Simulation summary

amorphous 2:1:1 indium-gallium-zinc oxide, O atom (bonded to 2 In and 1 Ga; to 2 In and 2 Ga without the defect; 3.34 Å from the defect) at an O vacancy holding two H (charge +2; as one H on metal and a hydroxyl; the missing O was bonded to 1 In, 1 Ga and 1 Zn; nearest metals Ga at 1.8 Å, Zn at 2.1 Å, In at 2.1 Å, Ga at 3.0 Å and Zn at 3.6 Å) / LAK on r2SCAN geometries (remark: such values missed their lab check; a learned potential made the glass; includes a lasting rearrangement of the glass; the sign means little, as η is near 1) / ¹⁷O quadrupolar coupling constant C_Q -3.50 MHz
gas-phase ion-pair formation e⁻ + InMe(nBu) → In(nBu)⁺ + CH3⁻ + e⁻ / CCSD(T)//ωB97X-D3(BJ) (remark: not checked against measurements) / thermochemical onset at 0 K 7.94 eV
Ru2Si [Pnma], Ru antisite on the Si site / RPBE + dilute-defect thermodynamics with r2SCAN vibrations (remark: not checked against measurements) / lg c_d at thermal equilibrium, 400 °C, stoichiometric material, c_d per lattice site -7.1 / log10 of the equilibrium defect site fraction (per lattice site) at 400 °C, 0.2 at.% Ru excess -2.7 / log10 of the equilibrium defect site fraction (per lattice site) at 400 °C, 0.2 at.% Si excess -11.4
NiSi(100) surface [Pnma], MnP-type structure, axes b < a < c, 15.3 Å slab, relaxed in the 1×1 cell, cut between atomic planes 0.87 Å apart, with Ni outermost on one side and Si on the other, on the side cut with Ni outermost, for the Si atom 1.00 Å below the outermost atom / r²SCAN (remark: r2SCAN probably overstates the clean faces' magnetism) / outward displacement from the ideal bulk position 0.52 angstrom / in-plane shift Δr_∥ from the bulk lattice site 0.94 angstrom / q_Bader 0.46 e / closest Si-Ni contact 2.298 angstrom
Al(CH3CH(CH2)CH3)I2 adsorbate on Al3Ta(110) with Al termination / detailed balance with unit sticking on r2SCAN+rVV10//rev-vdW-DF2 (remark: the same calculation in rev-vdW-DF2 missed its lab check on binding energies) / log10 of the desorption rate constant in s⁻¹ at 200 °C -6.6 / log10 of the desorption rate constant in s⁻¹ at 300 °C -2.3 / log10 of the desorption rate constant in s⁻¹ at 400 °C 0.7
indium gallium oxide (amorphous, 1 In per 1 Ga), O atom (bonded to 3 In; to 3 In and 1 Ga without the defect; 3.00 Å from the defect) at an O vacancy (charge +2; the missing O was bonded to 2 In and 1 Ga; nearest metals Ga at 2.5 Å, In at 2.5 Å, In at 2.6 Å, Ga at 2.7 Å and In at 3.4 Å) / HSE06 on r2SCAN geometries (remark: such values missed their lab check; a learned potential made the glass) / ¹⁷O quadrupolar coupling constant C_Q -3.22 MHz
an antiparallel bilayer of PtS2 sliding from AbC AcB to AbC BaC stacking, sites lettered from the bottom, anions in capitals / rev-vdW-DF2 (remark: not checked against measurements) / lattice constant (fixed at the monolayer value) 3.547 angstrom / Δ(V_vac,top − V_vac,bottom) -210.6 mV / switchable 2D polarization (half the absolute change in out-of-plane dipole moment per unit area) 0.933 pC/m / single-layer 2D elastic constant C11 86.3 N/m / single-layer 2D elastic constant C12 23.8 N/m
Al2O3 on the In-terminated InAs(001) surface, O atom (bonded to 2 Al at 1.73 to 1.77 Å and 1 In at 2.35 Å; 1.3 Å into the amorphous Al2O3 from the interface) in a stack / r2SCAN ΔSCF on HSE06 geometries (remark: atoms' shifts narrowly missed their lab check; one small model of the interface) / O 1s chemical shift from the average binding energy in the bulk-like region of the amorphous Al2O3 -0.28 eV
Ru(0001), with a quarter layer of O in hcp hollows (2×2), C atom (bonded to H, 2 C and Hf; one of 5 alike) of intact adsorbed HfCp(NMe2)3, coverage 0.99 per nm² / r2SCAN ΔSCF on r2SCAN+rVV10 geometries (remark: its lab check passed, but had no case like this) / C 1s core-electron binding energy (CEBE) from E_F on a scale anchored to one measured line 284.59 eV
indium zinc oxide (amorphous, 1 In per 3 Zn), O atom (bonded to 3 Zn; to 4 Zn without the defect; 1.59 Å from the defect) at interstitial H (charge +1; as a hydroxyl; nearest metals Zn at 2.3 Å, In at 2.5 Å, Zn at 2.7 Å, Zn at 2.7 Å and Zn at 2.8 Å) / r²SCAN (remark: such values missed their lab check; a learned potential made the glass; includes a lasting rearrangement of the glass; the sign means little, as η is near 1) / ¹⁷O quadrupolar coupling constant C_Q 1.89 MHz / EFG tensor asymmetry 0.98
reaction Ta(N(CH3)2)2(NH3)* → Ta(HN(CH3)2)(N(CH3)2)(NH2)* on N-terminated ε-TaN(10-11) / harmonic transition-state theory on rev-vdW-DF2 (remark: this method missed its lab check on barriers) / log10 k_f(200 °C) in s⁻¹ 1.6 / log10 k_f(300 °C) in s⁻¹ 3.8 / log10 k_f(400 °C) in s⁻¹ 5.3 / common logarithm of the rate constant of the back reaction in s⁻¹ at 300 °C 3.6
gas-phase dissociative ionization e⁻ + mmp → CH3OCH2C(CH3)2 + O⁺ + 2 e⁻, parent molecule: 1-methoxy-2-methyl-2-propoxyl radical / B2GP-PLYP-D3(BJ)//ωB97X-D3(BJ) (remark: not checked against measurements) / thermochemical onset at 0 K 17.47 eV
aqueous cleavage of the Si-O bond of SiF3-OSiH3 (a cluster model of SiO2) by water (helped by NH4⁺), 3 additional explicit water molecules, 1 M etchant, associative mechanism / LC-ωPBE-D3(BJ)/SMD//B3LYP-D4 (remark: this method missed its lab check) / relative free energy ΔG of the adduct INT3 at 25 °C with the separated reactants as reference 32.8 kJ mol⁻¹ / ΔG(TS4) vs. separated reactants (Si–O cleavage, 25 °C) 46.8 kJ mol⁻¹ / ΔG(separated reactants → product complex) at 25 °C 35.2 kJ mol⁻¹
an isolated pair of neutral Rb and W atoms, lowest electronic state found / scalar-relativistic r2SCAN / HOMO eigenvalue at an interatomic distance of 1.4 Å -3.61 eV / HOMO eigenvalue at an interatomic distance of 1.5 Å -3.10 eV / HOMO eigenvalue at an interatomic distance of 1.6 Å -2.74 eV / HOMO eigenvalue at an interatomic distance of 1.8 Å -3.00 eV / HOMO eigenvalue at an interatomic distance of 2 Å -3.32 eV / HOMO eigenvalue at an interatomic distance of 2.2 Å -3.42 eV
third intermediate in the aqueous cleavage of the Ge-O bond of Ge(OH)3-OH by HF, 3 further explicit waters, etchant at 1 mol/L, associative path; at this point: adduct / B3LYP-D4/C-PCM / Ge–O distance to the leaving group 1.973 angstrom / Ge–F distance to the incoming group 1.854 angstrom / entering group–reaction centre–leaving group bond angle 178 °
isolated neutral Tc–Pb atom pair, b = 0 trajectory on the lowest electronic state found, as a function of relative translational energy / scalar-relativistic MP2 (remark: not checked against measurements; lacks spin-orbit coupling, which matters here) / distance of closest approach at 10 eV 1.770 angstrom / distance of closest approach at 100 eV 1.256 angstrom
non-crystalline HfO2 with 6.7 surface OH groups per square nanometer, tetrakis(ethylmethylamido)hafnium adsorbed on a full inhibitor layer of trimethoxy(propyl)silane (bound by Si(nPr)(OMe)3 + H* → SiC5H13O2* + CH4O; 2.5 per nm²), 1.19 nm² supercell, gas pressure 10 Pa / transition-state theory on rev-vdW-DF2//r2SCAN+rVV10 (remark: not checked against measurements; one patch of a glass that a learned potential made; with estimated vibrations) / log10(θ) at adsorption-desorption equilibrium for the intact molecule, 250 °C, reactions ignored -10.9
gaseous Al(iPr)3, name: triisopropylaluminium / ωB97M-V//ωB97X-D3(BJ) / C 2p character of the vertically ionized orbital 67 % / H 1s character of the vertically ionized orbital 16 % / Al 3p character of the vertically ionized orbital 11 % / r_rms (ionized orbital, vertical ionization) 2.2 angstrom
reaction ReOCl3(g) → ReOCl2(g) + Cl(g) / CCSD(T)//ωB97X-D3(BJ) (remark: not checked against measurements; some of this molecule's thresholds have a large triples correction) / bond dissociation energy (BDE) at 0 K 2.98 eV
bare Mo(110) surface, ordered monolayer of the carboxylic acid C13H23F3O2 (R-COOH → RCOO* + ½ H2, R = 12,12,12-trifluorododecyl), molecular coverage 3.58 nm⁻², 1 per periodic cell / BEEF-vdW on rev-vdW-DF2 geometries (remark: this kind of calculation missed its lab check; such changes were mostly too negative; a carboxylate has bent over, and binds through its carbon too) / change in work function after coating (Δφ) 0.18 eV
the aqueous cleavage of the Si-H bond of SiH(SiH3)2-H (a cluster model of silicon) by F⁻, 1 further explicit water, etchant at 1 mol/L, associative path / ωB97M-V/SMD//B3LYP-D4 (remark: this method missed its lab check; with so few waters the separated reactants lie too high, so the etchant seems too reactive) / gas-phase electronic contribution to the activation free energy at 25 °C 20.5 kJ mol⁻¹ / continuum solvation term of the activation Gibbs energy ΔG‡ at 25 °C 37.7 kJ mol⁻¹ / zero-point energy contribution to the Gibbs free energy of activation at 25 °C -20.9 kJ mol⁻¹ / ΔH_therm contribution to ΔG‡(25 °C) 4.5 kJ mol⁻¹ / entropic contribution (−TΔS‡) to the Gibbs free energy of activation at 25 °C 30.3 kJ mol⁻¹
aqueous transformation of the reactants HF and In(OH)2(NHInF(OH)(H2O))(H2O) into the products In(OH)2(NH2)(H2O) and InF2(OH)(H2O), 1 M in pure H2O, no dissociation, no explicit solvent waters / DLPNO-CCSD(T)/CBS//B3LYP-D4 plus ωB97M-V/SMD solvation (remark: checked against only a few measurements; the continuum hydrates HF too weakly) / ΔG of reaction (25 °C) -27.4 kJ mol⁻¹
Mo3Al8 [C2/m], Mo vacancy, mult. 4, site sym. m, cell angle β = 101° / r2SCAN + dilute-defect thermodynamics (remark: this method missed its lab check on diffusion in compounds; uses lower magnetic states in which it wasn't relaxed) / effective formation energy at 300 °C in the stoichiometric crystal 2.22 eV / effective formation energy at 300 °C with 0.2 at.% excess Al 0.67 eV / effective formation energy at 300 °C with 0.2 at.% excess Mo 3.60 eV
Si(100)-(2×1), with one H on each dimer atom, etch step (*Si)2(*SiH)Si(NH2) + HF(g) → (*Si)2SiF(NH2) + *SiH2 (HF breaking the Si-Si dimer bond), 1.18 nm² cell / r2SCAN+rVV10 / out-of-plane dipole change per cell at the transition state (relative to the surface before reaction, positive outwards) -0.15 e Å / Hirshfeld charge on the reacting F atom at the transition state -0.17 e / Hirshfeld charge on the reacting H atom at the transition state 0.04 e / change in the slab's outward dipole per simulation cell from the unreacted surface to the products before desorption -0.11 e Å
Rh3Ti [Pm-3m] / r²SCAN (remark: not checked against measurements) / Fermi surface area (both spin channels included) 43.0 Å⁻² / ⟨v_F⟩ 5.57 ×10⁵ m/s / g(E_F), electronic density of states per atom at the Fermi level 0.817 states/(eV atom)
Si-O bond breaking by OH⁻(aq) in SiO2 modeled as a Si(OH)F2-OSi(OH)3 cluster, 3 additional explicit water molecules, 1 M etchant, associative mechanism / r2SCAN-D4/SMD//B3LYP-D4 (remark: this method missed its lab check) / G(reactant complex) − G(separated reactants) at 25 °C -57.5 kJ mol⁻¹ / G(TS1) − G(separated reactants) for Si–O bond formation with H transfer at 25 °C -18.4 kJ mol⁻¹ / Gibbs free energy of the intermediate (adduct) relative to the separated reactants at 25 °C -68.4 kJ mol⁻¹ / free energy of the second transition state (Si–O bond breaking) relative to the isolated reactants at 25 °C -16.6 kJ mol⁻¹ / ΔG(separated reactants → product complex) at 25 °C -60.9 kJ mol⁻¹
clean Ir(111) surface, surface Ir atom (bonded to 9 Ir, and to Cl of the adsorbate; 0.1 Å above the adsorbate-free surface's top heavy atom; one of 2 alike) beside intact adsorbed ZrCl4, θ = 0.98 nm⁻² / PBEsol ΔSCF on r2SCAN+rVV10 geometries (remark: its lab check passed, but had no case like this) / Ir 4f7/2 core-electron binding energy (CEBE) from E_F on a scale anchored to one measured line 60.58 eV / ΔE_B(Ir 4f7/2) relative to the substrate line -0.23 eV
gas-phase reaction GaCp3 → GaCp2 + Cp / PBE0-D3(BJ) / shortest Ga-C distance to the leaving ligand in the reactant 2.022 angstrom / maximum Ga–C bond distance to the dissociating ligand in the undissociated reactant 3.284 angstrom / total Wiberg-Mayer bond index to the leaving ligand 0.95 / relaxed force constant of the cleaved bond, before cleavage 164 N/m / sum of Bader atomic charges over the leaving ligand in the reactant -0.43 e / ΔE_elec for dissociation into unrelaxed fragments 301 kJ mol⁻¹
nitrogen at the coincidence-site-lattice interface between copper (111) and nitrogen-terminated TiN(111), solute replacing Cu, d = 1.7 Å from the interface plane, solute density 1/0.66 nm⁻², coincidence cell 4:3, twist 30°, ε(TiN) = -2.4%, -2.4% / r²SCAN (remark: not checked against measurements; an idealized interface, with no sites tried inside the TiN) / segregation energy with respect to the interstitial solute in bulk Cu (negative if bound) 0.42 eV
bare Cu(100) surface, ordered monolayer of the phosphonic acid C11H25O3P (R-PO(OH)2 → RPO3H* + ½ H2, R = undecyl), molecular coverage 4.51 nm⁻², 2 per periodic cell / rev-vdW-DF2 (remark: not checked against measurements) / energy of reaction per attached molecule starting from the unfunctionalised substrate and the gas (negative if downhill) -2.59 eV / ΔE_rxn per unit area (vs uncoated surface + gas, negative if exothermic) -11.7 eV/nm² / substrate work function before coating 4.81 eV
ferroelectric orthorhombic ZrO2, B on the Zr site, μ_i = μ_i(pure element) for every species / r2SCAN with HSE06 band edges (remark: not checked against measurements) / defect formation enthalpy with the Fermi energy at midgap 5.60 eV / thermodynamically stable charge state at E_F = E_VBM + E_g/2 -1 e
ZnSe [F-43m], shear displacement of 1/6[11-2] across the (111) slip plane, glide set, p = 2×10²⁰ cm⁻³ / r²SCAN (remark: not checked against measurements) / unstable stacking-fault energy, relaxed only along the normal 677 mJ/m² / fraction of the full slip at which the generalized stacking fault energy peaks, relaxed only along the normal 0.5 / ideal shear strength (atoms relaxed only normal to the slip plane) 9.75 GPa / generalized stacking fault energy (GSFE) at the end of the slip path, relaxed only normal to the fault plane 18.7 mJ/m²